Simulation summary

r2SCAN+rVV10 run on BaZrO3 in the perovskite structure with 1 Zn and 2 La substituting for Zr and Ba, respectively, per 8 f.u., zero-stress geometry in P1, lowest-energy atomic arrangement found, axes chosen so that apc ≤ bpc ≤ cpc (remark: this method missed its lab check; the cell is polar, so this may be a frozen ferroelectric's response) finished: a-axis soft-mode frequency = 205 cm^-1, b-axis soft-mode frequency = 57 cm^-1, soft-mode frequency along the c axis = 212 cm^-1, proportion of the ionic dielectric response along a arising from the soft phonon = 0.13, fraction of the b-axis ionic permittivity due to the soft mode = 0.09, soft-mode share of the c-axis lattice permittivity = 0.18
r2SCAN with half a core hole run on amorphous Ga-Zn-O with Ga:Zn = 2:1, O atom (neighbours Ga at 1.83 Å (which has 4 O), Ga at 1.87 Å (4 O), Zn at 2.00 Å (4 O)), defect-free, melt-quenched sample 5, broadened by 1 eV, energy scale aligned to the experimental peak of ZnO (remark: such values missed their lab check; a learned potential made the glass) finished: X-ray absorption onset E_onset at the O K edge (0.25 Mb criterion) = 532.75 eV, center of gravity of the O K-edge absorption from 528 to 548 eV = 538.96 eV, oxygen K-edge absorption peak energy (1st of 4 peaks) = 536.0 eV, position of the 2nd of 4 oxygen K-edge absorption peaks = 537.8 eV, energy of the 3rd of 4 absorption maxima at the oxygen K edge = 540.7 eV, O K-edge XANES peak energy (peak 4 of 4) = 545.9 eV
r2SCAN+rVV10 run on bilayer of WSiGeN4 (N-Si-N-W-N-Ge-N from the bottom) on WSiGeN4 (N-Ge-N-W-N-Si-N from the bottom) midway between AbBcBbA BaAcAaB and AbBcBbA CbBaBbC stacking, sites labeled bottom to top, uppercase for anions and lowercase for cations (remark: not checked against measurements) finished: energy above the AbBcBbA BaAcAaB stacking = 41.27 meV per unit cell, vertical separation between the closest atomic planes of neighboring layers = 3.093 Å
transition-state theory on rev-vdW-DF2 on r2SCAN+rVV10 geometries run on one O2 molecule on free-standing monolayer h-BN with a four-atom pore (one N and its three nearest neighbours) whose 6 edge atoms are each terminated by one H (remark: not checked against measurements; rough, by a factor of ten or more; no tunnelling) finished: per-pore rate of crossing the membrane barrier as log₁₀(r/s⁻¹), from the free gas at 25 °C and 1 bar = -10.6, per-pore rate of crossing the membrane barrier as log₁₀(r/s⁻¹), from the free gas at 400 °C and 1 bar = -1.9